Simulation summary

stannite CFTS, substitutional Cd on the Cu site (Cd_{Cu}), 1 in every 8 substituted by DFT (r2SCAN) (remark: not the ground state) => net spin moment of the cell 15.05 μB, largest spin moment on one atom 3.269 μB